With DFT-r2SCAN, we obtain for Zn3Ni4Si (space group No. 229) a volume of 11.3 Å³/atom. With PBEsol+DMFT at 600 K with a fixed double counting, paramagnetic, we obtain for Co4LuGe2 (space group No. 136) (double counting: fixed, kelvin: 600) a paramagnet's gap by DMFT of 0.0 eV, a mass enhancement by DMFT of 1.7, an electronic heat capacity coefficient γ by DMFT, per formula unit of 33.9 mJ/(mol K²), a paramagnet's largest lasting local moment along one axis by DMFT of 0.4 μB and a largest instantaneous local moment along one axis by DMFT of 1.50 μB. Calculations on Hf2BiRbO6 (space group No. 8) with an optimally tuned hybrid (PBE-based, with a spin-orbit correction) yield a computed excess of the least direct gap over the band gap, by the optimally tuned hybrid of 0.00 eV. Calculations on Cr2VSi (space group No. 225) with DFT-r2SCAN yield a magnetic moment of 0.75 μB/atom.